Calculated properties

the aqueous cleavage of the Si-O bond of SiF3-OAl(OH)2(H2O) (a cluster model of a silicate of Al) by acid hydrolysis with H3O⁺ (3 further explicit waters, etchant at 1 mol/L, associative path) was studied in ωB97M-V/SMD//B3LYP-D4 (remark: this method missed its lab check; the metal has fewer neighbors than in many solids, so may react far more easily than its film; the metal may hold too few waters; forms with a further bridge, which can be much lower, were left out), where its Gibbs energy of activation at 25 °C taken as the largest increase from the reactants or any preceding minimum equals 41.8 kJ/mol and its log10 k (Eyring, per bond, k in s⁻¹, 25 °C, 1 M etchant) equals 5.5.
Si(OH)3–N(CH3)SiH3 + H3O⁺(aq) (Si–N acid hydrolysis, SiCN cluster model) (3 additional explicit water molecules, 1 M etchant, associative mechanism) was studied in LC-ωPBE-D3(BJ)/SMD//B3LYP-D4 (remark: this method missed its lab check; ωB97M-V's Si-N barriers are far below those from measured etch rates), where its Gibbs energy of activation at 25 °C taken as the largest increase from the reactants or any preceding minimum equals 36.2 kJ/mol and its log10 k (Eyring, per bond, k in s⁻¹, 25 °C, 1 M etchant) equals 6.5.
Within LC-ωPBE-D3(BJ)/SMD//B3LYP-D4, the aqueous oxidation of the Ge-Si bond of Ge(OH)2-Si on an edge of a ten-atom cage cut from silicon and capped with H, as on a (100) face, with Si elsewhere (a cluster model of SiGe) by peracetic acid (3 further explicit waters, etchant at 1 mol/L, multistep oxidation) (remark: this method missed its lab check; ωB97M-V's barriers for Ge and SiGe are far above those from measured etch rates) is found to have a Gibbs energy of activation at 25 °C taken as the largest increase from the reactants or any preceding minimum of 101.0 kJ/mol and a log10 k (Eyring, per bond, k in s⁻¹, 25 °C, 1 M etchant) of -4.9.
Within ωB97M-V/SMD//B3LYP-D4, the oxidation of SiF3-H at its Si-H bond by NH3-containing aqueous H2O2 (alternative pathway (not the lowest found), stepwise oxidation, +3 explicit H2O, 1 M etchant preassociated) (remark: this method missed its lab check; rough, as a constrained structure stands in for a saddle; probably too high, as this functional overestimates saddles with a long O-O bond) is found to have a Gibbs energy of activation at 25 °C taken as the largest increase from the reactants or any preceding minimum of 89.6 kJ/mol.
Within r²SCAN-D4/SMD//B3LYP-D4, the cleavage of the Zn–O bond in the Zn(OH)(H2O)2–OIn(OH)2(H2O) cluster (a model of In, Ga, Zn or Sn oxide, e.g. IGZO or ITO) by aqueous HF2⁻ (+3 explicit H₂O, c(etchant) = 1 mol/L, metal first coordinates the entering group, alternative to the most favorable path found) (remark: this method missed its lab check; the metal has fewer neighbors than in many solids, so may react far more easily than its film; the metal may hold too few waters; ωB97M-V's barriers on metals are below measured ones; forms with a further bridge, which can be much lower, were left out) is found to have a Gibbs energy of activation at 25 °C taken as the largest increase from the reactants or any preceding minimum of 36.9 kJ/mol.
the Si–N bond-breaking reaction of Si(NHSiH3)(OH)2-NHSiH3 (a cluster representing silicon nitride) with HF and H3PO4 in water (1 M pre-complexed etchant, +3 explicit H2O, associative route) was studied in ωB97M-V/C-PCM//B3LYP-D4 (remark: this method missed its lab check; ωB97M-V's Si-N barriers are far below those from measured etch rates), where its Gibbs energy of activation at 25 °C taken as the largest increase from the reactants or any preceding minimum equals 38.9 kJ/mol and its log10 k (Eyring, per bond, k in s⁻¹, 25 °C, 1 M preassociated etchant) equals 6.0.
Within LC-ωPBE-D3(BJ)/SMD//B3LYP-D4, GeH2(SiH3)–SiH3 + H2O (aqueous Ge–Si cleavage, SiGe cluster model) (direct mechanism in pure water, no adduct, 2 extra explicit H2O) (remark: this method missed its lab check; ωB97M-V's barriers for Ge and SiGe are far above those from measured etch rates) is found to have a Gibbs energy of activation at 25 °C taken as the largest increase from the reactants or any preceding minimum of 224.0 kJ/mol and a log10 of the Eyring rate constant per bond (s⁻¹) in pure water at 25 °C of -26.4.
Within ωB97M-V/C-PCM//B3LYP-D4, the cleavage of the Si–N bond of the silicon nitride cluster model Si(NH2)2(OH)-NHSiH3 by HF in aqueous solution (2 additional explicit water molecules, 1 M etchant, associative mechanism) (remark: this method missed its lab check; probably overstates the barrier, as another protonated group would leave first; a deeper minimum may come first, from which it would be higher; ωB97M-V's Si-N barriers are far below those from measured etch rates) is found to have a Gibbs energy of activation at 25 °C taken as the largest increase from the reactants or any preceding minimum of 59.2 kJ/mol and a log10 k (Eyring, per bond, k in s⁻¹, 25 °C, 1 M etchant) of 2.4.
the aqueous cleavage of the Si-Si bond of SiH2(SiH3)-SiH3 (a cluster model of silicon) by HF2⁻ (2 further explicit waters, etchant at 1 mol/L, an alternative to the lowest path found, associative path) was studied in DLPNO-CCSD(T)/CBS//B3LYP-D4 plus ωB97M-V/SMD solvation (remark: this method missed its lab check), where its Gibbs energy of activation at 25 °C taken as the largest increase from the reactants or any preceding minimum equals 120.6 kJ/mol.
Within r²SCAN-D4/SMD//B3LYP-D4, the aqueous cleavage of the Si-Si bond of SiH-Si at a corner of a ten-atom cage cut from silicon and capped with H, as on a (111) face (a cluster model of silicon) by water (helped by H3PO4) (extra explicit waters: 3, etchant: 1 M, mechanism: associative, path: alternative to the lowest found) (remark: this method missed its lab check) is found to have a Gibbs energy of activation at 25 °C taken as the largest increase from the reactants or any preceding minimum of 161.8 kJ/mol.
Within ωB97M-V/SMD//B3LYP-D4, NH3-mediated hydrolytic cleavage of the Si–Si bond of the silicon model cluster SiH(OH)2-SiH3 in water (3 additional explicit water molecules, 1 M etchant, associative mechanism) (remark: this method missed its lab check) is found to have a Gibbs energy of activation at 25 °C taken as the largest increase from the reactants or any preceding minimum of 54.1 kJ/mol, a log10 k (Eyring, per bond, k in s⁻¹, 25 °C, 1 M etchant) of 3.3 and a log10 of the bimolecular Eyring rate constant per bond (L mol⁻¹ s⁻¹, 25 °C, dilute limit) of 3.3.
In–N bond cleavage in InF2(H2O)-NHIn(OH)2(H2O) (a cluster model of InN) by HF2⁻ in aqueous solution (+3 explicit H₂O, c(etchant) = 1 mol/L, metal first coordinates the entering group, alternative to the most favorable path found) was studied in r²SCAN-D4/SMD//B3LYP-D4 (remark: this method missed its lab check; the metal has fewer neighbors than in many solids, so may react far more easily than its film; the metal may hold too few waters; ωB97M-V's barriers on metals are below measured ones; forms with a further bridge, which can be much lower, were left out), where its Gibbs energy of activation at 25 °C taken as the largest increase from the reactants or any preceding minimum equals 72.6 kJ/mol.
Within LC-ωPBE-D3(BJ)/SMD//B3LYP-D4, cleavage of Si(SiH3)F2-H at the Si-H bond by OH⁻ in the presence of N(CH3)4⁺ in aqueous solution, as a model of silicon (3 extra explicit H2O, [preassociated etchant] = 1 M, associative alternative to the lowest-energy path found) (remark: this method missed its lab check; rough, as a constrained structure stands in for a saddle) is found to have a Gibbs energy of activation at 25 °C taken as the largest increase from the reactants or any preceding minimum of 75.7 kJ/mol.
Si–Si bond cleavage in the SiGe cluster model SiH2(OH)-Si(SiH3)2GeH3 by HF2⁻ in aqueous solution (3 additional explicit water molecules, 1 M etchant, associative mechanism) was studied in LC-ωPBE-D3(BJ)/SMD//B3LYP-D4 (remark: this method missed its lab check; rough, as its top isn't a saddle), where its Gibbs energy of activation at 25 °C taken as the largest increase from the reactants or any preceding minimum equals 59.1 kJ/mol and its log10 k (Eyring, per bond, k in s⁻¹, 25 °C, 1 M etchant) equals 2.4.
the aqueous cleavage of the Si-O bond of SiF3-OSn(OH)3 (a cluster model of a silicate of Sn) by acid hydrolysis with H3O⁺ (3 further explicit waters, etchant at 1 mol/L, an alternative to the lowest path found, associative path) was studied in PBE0-D3(BJ)/SMD//B3LYP-D4 (remark: this method missed its lab check; the metal has fewer neighbors than in many solids, so may react far more easily than its film; the metal may hold too few waters; forms with a further bridge, which can be much lower, were left out), where its Gibbs energy of activation at 25 °C taken as the largest increase from the reactants or any preceding minimum equals 43.0 kJ/mol.
Within LC-ωPBE-D3(BJ)/SMD//B3LYP-D4, NH3-mediated hydrolytic cleavage of the Si–Si bond of the silicon model cluster Si(SiH3)3-SiH3 in water (3 additional explicit water molecules, 1 M etchant, associative mechanism) (remark: this method missed its lab check) is found to have a Gibbs energy of activation at 25 °C taken as the largest increase from the reactants or any preceding minimum of 121.9 kJ/mol and a log10 k (Eyring, per bond, k in s⁻¹, 25 °C, 1 M etchant) of -8.6.
Within LC-ωPBE-D3(BJ)/SMD//B3LYP-D4, the aqueous cleavage of the Si-Si bond of Si(SiH3)(OH)2-SiH3 (a cluster model of silicon) by HF2⁻ (2 further explicit waters, etchant at 1 mol/L, associative path) (remark: this method missed its lab check) is found to have a Gibbs energy of activation at 25 °C taken as the largest increase from the reactants or any preceding minimum of 74.2 kJ/mol and a log10 k (Eyring, per bond, k in s⁻¹, 25 °C, 1 M etchant) of -0.2.
the aqueous cleavage of the Si-Si bond of SiF3-SiF3 (a cluster model of silicon) by OH⁻ (3 further explicit waters, etchant at 1 mol/L, associative path) was studied in PBE0-D3(BJ)/SMD//B3LYP-D4 (remark: this method missed its lab check), where its Gibbs energy of activation at 25 °C taken as the largest increase from the reactants or any preceding minimum equals 47.3 kJ/mol and its log10 k (Eyring, per bond, k in s⁻¹, 25 °C, 1 M etchant) equals 4.5.
Within r²SCAN-D4/SMD//B3LYP-D4, the aqueous cleavage of the Si-H bond of Si(OH)-H on an edge of a ten-atom cage cut from silicon and capped with H, as on a (100) face (a cluster model of silicon) by OH⁻ with N(CH3)4⁺ (3 further explicit waters, etchant at 1 mol/L, its parts already together, an alternative to the lowest path found, associative path) (remark: this method missed its lab check) is found to have a Gibbs energy of activation at 25 °C taken as the largest increase from the reactants or any preceding minimum of 58.4 kJ/mol.
WO2(OH)–OWO2OH + H3O⁺(aq) (W–O acid hydrolysis, WO3 cluster model) (6 additional explicit water molecules, 1 M etchant, hydrolysis) was studied in PBE0-D3(BJ)/SMD//B3LYP-D4 (remark: this method missed its lab check; the metal has fewer neighbors than in many solids, so may react far more easily than its film; the metal may hold too few waters; ωB97M-V's barriers on metals are below measured ones; forms with a further bridge, which can be much lower, were left out), where its Gibbs energy of activation at 25 °C taken as the largest increase from the reactants or any preceding minimum equals 50.6 kJ/mol and its log10 k (Eyring, per bond, k in s⁻¹, 25 °C, 1 M etchant) equals 3.9.
Within ωB97M-V/C-PCM//B3LYP-D4, the oxidative attack of aqueous H2O2, together with NH3, on the Si–Ge bond of the SiGe model cluster SiH(GeH3)2-GeH3 (nonconcerted oxidation, 3 additional explicit H₂O, 1 M preformed etchant complex) (remark: this method missed its lab check; ωB97M-V's barriers for Ge and SiGe are far above those from measured etch rates) is found to have a Gibbs energy of activation at 25 °C taken as the largest increase from the reactants or any preceding minimum of 83.0 kJ/mol and a log10 k (Eyring, per bond, k in s⁻¹, 25 °C, 1 M preassociated etchant) of -1.8.
the aqueous oxidation of the Si-H bond of SiH2(CH3)-H (a cluster model of hydrogen-rich SiC or SiCO) by HO2⁻ (3 further explicit waters, etchant at 1 mol/L, multistep oxidation) was studied in PBE0-D3(BJ)/SMD//B3LYP-D4 (remark: this method missed its lab check), where its Gibbs energy of activation at 25 °C taken as the largest increase from the reactants or any preceding minimum equals 74.1 kJ/mol and its log10 k (Eyring, per bond, k in s⁻¹, 25 °C, 1 M etchant) equals -0.2.
Within LC-ωPBE-D3(BJ)/SMD//B3LYP-D4, the oxidative attack of H2O2 on the Si–Si bond of Si(SiH3)(OH)2–SiH3 (a cluster representing silicon) in water (multistep oxidation in 1 M etchant with 2 extra explicit solvent waters) (remark: this method missed its lab check) is found to have a Gibbs energy of activation at 25 °C taken as the largest increase from the reactants or any preceding minimum of 101.2 kJ/mol and a log10 k (Eyring, per bond, k in s⁻¹, 25 °C, 1 M etchant) of -4.9.
aqueous Si–N bond breaking in Si(NH2)(OH)2–NH2 (model cluster for silicon nitride) by the HO2⁻ ion without breaking its O–O bond (explicit solvation by 3 further H2O, 1 mol/L etchant, second pathway other than the lowest identified, proceeding associatively) was studied in ωB97M-V/SMD//B3LYP-D4 (remark: this method missed its lab check; ωB97M-V's Si-N barriers are far below those from measured etch rates), where its Gibbs energy of activation at 25 °C taken as the largest increase from the reactants or any preceding minimum equals 50.1 kJ/mol.